According to LAK on r2SCAN geometries, a Ga atom (bonded to 4 O; to 5 O without the defect; 3.04 Å from the defect) at interstitial H (charge +1; as a hydroxyl; nearest metals Ga at 2.4 Å, Ga at 2.5 Å, Ga at 2.9 Å, Ga at 3.0 Å and Ga at 3.0 Å) in non-crystalline Ga-Zn oxide of metal composition Ga:Zn = 5:1 (remark: such values missed their lab check; a learned potential made the glass) has a ⁷¹Ga quadrupolar coupling constant C_Q of -23.8 MHz. At the LAK on r2SCAN geometries level, a Ga atom (bonded to 4 O; 3.85 Å from the defect) at an O vacancy with one H 2.2 Å away (charge -1; as H on metal; the missing O was bonded to 4 In; the metals nearest to the vacant site are In at 1.8 Å, In at 2.0 Å, In at 2.4 Å, In at 2.6 Å and In at 3.7 Å) in amorphous In-Ga-Zn oxide (In:Ga:Zn = 3:1:1) (remark: such values missed their lab check; a learned potential made the glass; it may ionize in a larger cell; metals trap two of the electrons, and in HSE06 such forms are almost never as stable as charge +1) shows a ⁷¹Ga quadrupolar coupling constant C_Q of 22.8 MHz. At the DFT (r2SCAN) level, a Ga atom (bonded to 4 O; 3.65 Å from the defect) at an O vacancy (charge 0; the missing O was bonded to 2 Ga and 1 Zn; nearest metals Zn at 1.5 Å, Ga at 1.6 Å, Ga at 1.8 Å, Ga at 3.1 Å and Ga at 3.3 Å) in non-crystalline Ga-Zn oxide of metal composition Ga:Zn = 2:1 (remark: such values missed their lab check; a learned potential made the glass) shows a ⁷¹Ga quadrupolar coupling constant C_Q of 15.3 MHz and an asymmetry ηQ of the quadrupole coupling tensor of 0.62. At the HSE06 on r2SCAN geometries level, a Ga atom (bonded to 4 O; 3.87 Å from the defect) (the lower in coupling of 2 such) at an O vacancy (charge +2; the missing O was bonded to 3 Ga; nearest metals Ga at 1.8 Å, Ga at 1.9 Å, Ga at 3.3 Å, Ga at 3.5 Å and Ga at 3.6 Å) in non-crystalline In-Ga oxide of metal composition In:Ga = 1:5 (remark: such values missed their lab check; a learned potential made the glass; includes a lasting rearrangement of the glass) shows a ⁷¹Ga quadrupolar coupling constant C_Q of -25.4 MHz.